SrGdNiO4 (space group I4mm); DFT-r2SCAN (remark: the magnetic order is undecided); largest site-resolved magnetic moment 6.86 μ_B; μ0M 1.09 T; magnitude of the spin polarization at the Fermi level 100 %; magnetic energy difference ΔE = E_other − EFM (lowest-energy other order) 1 meV per magnetic atom